First-principles data

| formula | case | method | remark | result |
|---|---|---|---|---|
| interstitial H near the interface of amorphous HfO2 on amorphous Al2O3 | 1.4 Å into the amorphous Al2O3 from interface 2, bonded to 1 O at charge +1, bonded to 2 Hf at charge -1 | DFT-HSE06 | one site in one model; a metastable level; the H stays a proton, with its electrons on the stack's own atoms; not converged with the cell's size; its depth differs with its charge; this method missed its lab check | transition level above valence band of amorphous HfO2 (0/-1) 1.94 eV; transition level below conduction band of amorphous HfO2 (0/-1) 3.61 eV; transition level above valence band of amorphous Al2O3 (0/-1) 1.75 eV; transition level below conduction band of amorphous Al2O3 (0/-1) 3.69 eV |
| near-interface oxygen vacancy in a-HfO2/a-SiO2 | z = 5.5 Å into a-HfO2 (z = 0 at interface 1), bonding neighbors: 3 Hf | DFT-r2SCAN | one site in one model; the same calculation in HSE06 missed its lab check | transition level above valence band of amorphous HfO2 (+1/0) 3.61 eV |